HISS predicts that a Si dangling bond (backed by two Si and one Ge, a centre of the Pb family) near the interface of SiO2 on strained Si0.75Ge0.25(001), lattice-matched in-plane to Si (0.9 Å into the Si0.75Ge0.25 from interface 1, total charge -1, reaction: Si-H → bare Si + H in a nearby bond) (remark: one path at one site in one model; the bonds that change differ from those named; the products have a lower arrangement; the same calculation in HSE06 missed its lab check) has an energy of the final state relative to the neutral passivated site alone and an electron at the conduction edge of Si0.75Ge0.25 of 2.92 eV.